DFT results

Compound; Method; Remark; Result
silicon lanthanum niobium aluminum oxide glass (Si0.43La0.24Nb0.19Al0.14O1.905); r²SCAN+rVV10; "a learned potential made the glass; this method failed its lab check; its conductivities tend to be low"; "k_AF (T = 100 K) 0.360 W/(m·K); k_AF (T = 150 K) 0.484 W/(m·K); k_AF (T = 200 K) 0.572 W/(m·K); k_AF (T = 250 K) 0.635 W/(m·K); k_AF (T = 400 K) 0.746 W/(m·K); k_AF (T = 500 K) 0.785 W/(m·K)"
Te-Ge-Se-Sn glass (28 at.% Ge, 21 at.% Se and 6 at.% Sn, balance Te); r²SCAN+rVV10; "a learned potential made the glass; this method failed its lab check; its conductivities tend to be low"; "k_AF (T = 100 K) 0.130 W/(m·K); k_AF (T = 150 K) 0.135 W/(m·K); k_AF (T = 200 K) 0.137 W/(m·K); k_AF (T = 250 K) 0.138 W/(m·K); k_AF (T = 400 K) 0.139 W/(m·K); k_AF (T = 500 K) 0.140 W/(m·K)"
amorphous Ag13P9Te73Se5; r²SCAN+rVV10; "a learned potential made the glass; this method failed its lab check; its conductivities tend to be low"; "k_AF (T = 100 K) 0.150 W/(m·K); k_AF (T = 150 K) 0.155 W/(m·K); k_AF (T = 200 K) 0.157 W/(m·K); k_AF (T = 250 K) 0.158 W/(m·K); k_AF (T = 400 K) 0.159 W/(m·K); k_AF (T = 500 K) 0.159 W/(m·K)"
Ti-doped SiO2 glass (21 cation % Ti); r²SCAN+rVV10; "a learned potential made the glass; the cells have voids; this method failed its lab check; its conductivities tend to be low"; "k_AF (T = 100 K) 0.462 W/(m·K); k_AF (T = 150 K) 0.630 W/(m·K); k_AF (T = 200 K) 0.744 W/(m·K); k_AF (T = 250 K) 0.827 W/(m·K); k_AF (T = 400 K) 0.974 W/(m·K); k_AF (T = 500 K) 1.03 W/(m·K)"
amorphous Ge32S38Te30; r²SCAN+rVV10; "a learned potential made the glass; this method failed its lab check; its conductivities tend to be low"; k_AF (T = 600 K) 0.153 W/(m·K)
Se-As-Ga-Ge glass (23 at.% As, 23 at.% Ga and 21 at.% Ge, balance Se); r²SCAN+rVV10; "a learned potential made the glass; this method failed its lab check; its conductivities tend to be low"; "k_AF (T = 100 K) 0.199 W/(m·K); k_AF (T = 150 K) 0.217 W/(m·K); k_AF (T = 200 K) 0.225 W/(m·K); k_AF (T = 250 K) 0.229 W/(m·K); k_AF (T = 400 K) 0.233 W/(m·K); k_AF (T = 500 K) 0.234 W/(m·K)"
amorphous As7Ge7S43Te43; r²SCAN+rVV10; "a learned potential made the glass; this method failed its lab check; its conductivities tend to be low"; "k_AF (T = 100 K) 0.128 W/(m·K); k_AF (T = 150 K) 0.135 W/(m·K); k_AF (T = 200 K) 0.137 W/(m·K); k_AF (T = 250 K) 0.139 W/(m·K); k_AF (T = 400 K) 0.141 W/(m·K); k_AF (T = 500 K) 0.141 W/(m·K)"
titanium tantalum oxide glass (Ti0.91Ta0.09O2.045); r²SCAN+rVV10; "a learned potential made the glass; this method failed its lab check; its conductivities tend to be low"; "k_AF (T = 100 K) 0.497 W/(m·K); k_AF (T = 150 K) 0.738 W/(m·K); k_AF (T = 200 K) 0.916 W/(m·K); k_AF (T = 250 K) 1.04 W/(m·K); k_AF (T = 400 K) 1.25 W/(m·K); k_AF (T = 500 K) 1.32 W/(m·K)"
tantalum gallium hafnium oxide glass (Ta0.56Ga0.3Hf0.14O2.13); r²SCAN+rVV10; "a learned potential made the glass; this method failed its lab check; its conductivities tend to be low"; k_AF (T = 600 K) 0.786 W/(m·K)
amorphous Ta69Si21Pb10 oxide; r²SCAN+rVV10; "a learned potential made the glass; this method failed its lab check; its conductivities tend to be low"; k_AF (T = 600 K) 0.688 W/(m·K)
Si-doped HfO2 glass (9 cation % Si); r²SCAN+rVV10; "a learned potential made the glass; this method failed its lab check; its conductivities tend to be low"; k_AF (T = 600 K) 0.938 W/(m·K)
a-Zn0.57Si0.3Ge0.13Ox; r²SCAN+rVV10; "a learned potential made the glass; this method failed its lab check; its conductivities tend to be low"; k_AF (T = 600 K) 0.735 W/(m·K)